Y4GeAs3 (Pm-3m, cubic) by r2SCAN => computed band gap 0.0 eV
K2ZnSnTe4 (I-42m, tetragonal) by HSE06 => computed band gap 1.3 eV
KTlOs2O8 (C2/m) by HSE06 => computed band gap 1.8 eV
Er3BeCrS7 (P63, hexagonal) by HSE06 (remark: 4f levels left out) => computed band gap 2.1 eV